Calculated properties

With LAK on r2SCAN geometries, we obtain for GaN (P63mc) with Sc on 2.78% of the Ga sites (1.2×10²¹ cm⁻³) (periodic array of neutral dopants, at the undoped r2SCAN lattice, no spin-orbit coupling) (remark: not checked against measurements) an rms electron–defect scattering matrix element of the dopant multiplied by supercell volume Ω, for q = 0.61 Å⁻¹ at 1.21 eV from the conduction band edge of 22 eV Å³.
With DFT (r2SCAN), we obtain for MgZnO2 (Pmc2₁) with In replacing 3.12% of the Mg atoms, a dopant density of 6.6×10²⁰ cm⁻³ (long-range-ordered alloy, regularly spaced neutral dopants, constrained to the pristine r2SCAN cell, no SO coupling) (remark: not checked against measurements) an rms electron–defect scattering matrix element of the dopant multiplied by supercell volume Ω, for q = 0.56 Å⁻¹ at 0.78 eV from the conduction band edge of 260 eV Å³.
Calculations on GaSb (space group F-43m) doped with 5.5×10²⁰ cm⁻³ Sn occupying 3.12% of the Ga sublattice (ordered doping with neutral centers, lattice parameters constrained to undoped r2SCAN+rVV10 values, excluding spin-orbit coupling) with TASK on r2SCAN geometries (remark: not checked against measurements) yield an rms electron–defect scattering matrix element of the dopant multiplied by supercell volume Ω, for q = 0.89 Å⁻¹ at 0.14 eV from the conduction band edge of 46 eV Å³.
With LAK on r2SCAN geometries, we obtain for Ge-substituted InGaZnO4 (R3m, 11.1% of the Zn sublattice, 1.4×10²¹ cm⁻³) (ordered uncharged dopants of point symmetry m, crystal with separate gallium and zinc layers, r2SCAN-optimized lattice of the undoped material, spin-orbit effects ignored) (remark: not checked against measurements) an rms electron–defect scattering matrix element of the dopant multiplied by supercell volume Ω, for q = 0.73 Å⁻¹ at 1.51 eV from the conduction band edge of 64 eV Å³.
With DFT (r2SCAN), we obtain for S-doped InGaZnO4 (R3m, 1.56% of O sites, 7.7×10²⁰ cm⁻³) (Ga and Zn separated into different layers, periodic neutral dopants, 1Ga+3Zn neighbor site, undoped r2SCAN lattice parameters, site sym. 3m, w/o SOC) (remark: not checked against measurements; another form is close in energy, and other methods may prefer it) an rms electron–defect scattering matrix element of the dopant multiplied by supercell volume Ω, for q = 0.60 Å⁻¹ at 1.09 eV from the conduction band edge of 17 eV Å³.
Calculations on F-doped 2H-MoTe2 (P63/mmc) with 1% of Te sites substituted (2.6×10²⁰ cm⁻³) (bulk, supercell with neutral dopants, fixed undoped r2SCAN+rVV10 lattice, Wyckoff site symmetry m, spin-orbit coupling omitted) with r2SCAN on r2SCAN+rVV10 geometries (remark: not checked against measurements; another form is close in energy, and other methods may prefer it) yield an rms electron–defect scattering matrix element of the dopant multiplied by supercell volume Ω, for q = 0.71 Å⁻¹ at 0.00 eV from the conduction band edge of 24 eV Å³.
With TASK on r2SCAN geometries, we obtain for InSb (F-43m) with Bi on 3.12% of the Sb sites (4.5×10²⁰ cm⁻³) (periodic array of neutral dopants, at the undoped r2SCAN+rVV10 lattice, no spin-orbit coupling) (remark: not checked against measurements) an rms electron–defect scattering matrix element of the dopant multiplied by supercell volume Ω, for q = 0.83 Å⁻¹ at 0.74 eV from the conduction band edge of 25 eV Å³.
With DFT (r2SCAN), we obtain for Mo-doped Zn2SnO4 (P4122), 12.5% Mo_Sn, 1.5×10²¹ cm⁻³ (periodically repeated neutral dopants, lattice constants fixed at the undoped r2SCAN values, no SOC) (remark: not checked against measurements) an rms electron–defect scattering matrix element of the dopant multiplied by supercell volume Ω, for q = 0.81 Å⁻¹ at 1.69 eV from the conduction band edge of 39 eV Å³.